First-principles data

[r²SCAN+rVV10] InF3 surface with (01-12) orientation, ligand transfer F* + Si(CH3)4 → CH3* + SiF(CH3)3, which hands CH3 to a top In atom (originally bonded to 6 F), 1.17 nm^2 surface supercell: product-state length of the new C-In bond = 2.14 angstrom